r²SCAN with HSE06's shift predicts that amorphous Si46Se54 (remark: a learned potential made the glass; this method failed a lab check: Tauc gap, between like materials) has a theoretical optical gap E_opt from Tauc extrapolation of 2.107 eV.
r²SCAN with HSE06's shift gives glassy B21Si9.2Y8O61.8 (remark: a learned potential made the glass) a theoretical optical gap E_opt from Tauc extrapolation of 6.783 eV and a n at 633 nm of 1.632.
r²SCAN with HSE06's shift gives glassy germanium-antimony-selenium (14 at.% Ge, 18 at.% Sb and 68 at.% Se) (remark: a learned potential made the glass; this method failed a lab check: Tauc gap, between like materials) a theoretical optical gap E_opt from Tauc extrapolation of 1.599 eV.
r²SCAN with HSE06's shift gives glassy Si29.6Sr5.6O64.8 (remark: a learned potential made the glass) a theoretical optical gap E_opt from Tauc extrapolation of 6.630 eV and a n at 633 nm of 1.533.
r²SCAN with HSE06's shift predicts that glassy HZO (Hf:Zr = 63:37) (remark: a learned potential made the glass) has a theoretical optical gap E_opt from Tauc extrapolation of 5.212 eV and a n at 633 nm of 2.135.
r²SCAN with HSE06's shift predicts that glassy germanium-selenium (11 at.% Ge and 89 at.% Se) (remark: a learned potential made the glass; this method failed a lab check: Tauc gap, between like materials) has a theoretical optical gap E_opt from Tauc extrapolation of 1.613 eV.
r²SCAN with HSE06's shift predicts that glassy germanium-arsenic-selenium (18 at.% Ge, 27 at.% As and 55 at.% Se) (remark: a learned potential made the glass; this method failed a lab check: Tauc gap, between like materials) has a theoretical optical gap E_opt from Tauc extrapolation of 1.473 eV.
r²SCAN with HSE06's shift predicts that glassy Si28.7Al13.5O18.5N39.3 (remark: a learned potential made the glass) has a theoretical optical gap E_opt from Tauc extrapolation of 4.734 eV and a n at 633 nm of 1.895.
r²SCAN with HSE06's shift gives amorphous Ge48Sb9Se31S12 (remark: a learned potential made the glass; this method failed a lab check: Tauc gap, between like materials) a theoretical optical gap E_opt from Tauc extrapolation of 0.719 eV.
r²SCAN with HSE06's shift predicts that glassy Ta19.8Ge6.9Ti3.3O70 (remark: a learned potential made the glass) has a theoretical optical gap E_opt from Tauc extrapolation of 4.596 eV and a n at 633 nm of 2.059.
r²SCAN with HSE06's shift gives glassy Si28.3Ge5O66.7 (remark: a learned potential made the glass) a theoretical optical gap E_opt from Tauc extrapolation of 6.304 eV and a n at 633 nm of 1.491.
r²SCAN with HSE06's shift predicts that amorphous In58Ga19W12Zn11 oxide (remark: a learned potential made the glass) has a theoretical optical gap E_opt from Tauc extrapolation of 3.075 eV and a n at 633 nm of 2.052.
r²SCAN with HSE06's shift gives glassy germanium-tellurium-selenium (35 at.% Ge, 30 at.% Te and 35 at.% Se) (remark: a learned potential made the glass; this method failed a lab check: Tauc gap, between like materials) a theoretical optical gap E_opt from Tauc extrapolation of 0.828 eV.
r²SCAN with HSE06's shift predicts that amorphous Si54Al46 oxynitride with 26% N (remark: a learned potential made the glass) has a theoretical optical gap E_opt from Tauc extrapolation of 5.532 eV and a n at 633 nm of 1.685.
r²SCAN with HSE06's shift predicts that glassy Ti9.7Te23.7O66.7 (remark: a learned potential made the glass) has a theoretical optical gap E_opt from Tauc extrapolation of 3.662 eV and a n at 633 nm of 2.218.
r²SCAN with HSE06's shift gives glassy germanium-tellurium-sulfur (21 at.% Ge, 65 at.% Te and 14 at.% S) (remark: a learned potential made the glass; this method failed a lab check: Tauc gap, between like materials) a theoretical optical gap E_opt from Tauc extrapolation of 0.774 eV.
r²SCAN with HSE06's shift gives amorphous As40S35Te25 (remark: a learned potential made the glass; this method failed a lab check: Tauc gap, between like materials) a theoretical optical gap E_opt from Tauc extrapolation of 1.138 eV.
r²SCAN with HSE06's shift gives glassy tin-germanium-arsenic-tellurium (15 at.% Sn, 7 at.% Ge, 24 at.% As and 54 at.% Te) (remark: a learned potential made the glass; this method failed a lab check: Tauc gap, between like materials) a theoretical optical gap E_opt from Tauc extrapolation of 0.470 eV.
r²SCAN with HSE06's shift predicts that glassy Al21.7B14.6Zr3.1O60.6 (remark: a learned potential made the glass) has a theoretical optical gap E_opt from Tauc extrapolation of 5.930 eV and a n at 633 nm of 1.676.
r²SCAN with HSE06's shift predicts that glassy Al30.2Na16.3O53.5 (remark: a learned potential made the glass) has a theoretical optical gap E_opt from Tauc extrapolation of 5.090 eV and a n at 633 nm of 1.578.
r²SCAN with HSE06's shift predicts that glassy Hf21.9Ti7.2Al5.1O65.8 (remark: a learned potential made the glass) has a theoretical optical gap E_opt from Tauc extrapolation of 4.367 eV and a n at 633 nm of 2.106.
r²SCAN with HSE06's shift predicts that glassy germanium-silicon-tellurium (7 at.% Ge, 31 at.% Si and 62 at.% Te) (remark: a learned potential made the glass; this method failed a lab check: Tauc gap, between like materials) has a theoretical optical gap E_opt from Tauc extrapolation of 1.117 eV.
r²SCAN with HSE06's shift gives glassy Ta24Si5.3O70.7 (remark: a learned potential made the glass) a theoretical optical gap E_opt from Tauc extrapolation of 4.825 eV and a n at 633 nm of 1.972.
r²SCAN with HSE06's shift gives amorphous Al57Si43 oxide (remark: a learned potential made the glass) a theoretical optical gap E_opt from Tauc extrapolation of 6.277 eV and a n at 633 nm of 1.583.